DFT results

Meep, on r²SCAN gives TbBi in Fm-3m a wire-grid polarizer extinction ratio at 193 nm of 21.1 dB and a TM transmittance of the wire-grid polarizer at 193 nm of 30 %. Meep, on r²SCAN+rVV10 predicts that Gd3AsS2 in P-3m1 has a wire-grid polarizer extinction ratio at 193 nm of 30.4 dB and a TM transmittance of the wire-grid polarizer at 193 nm of 27 %.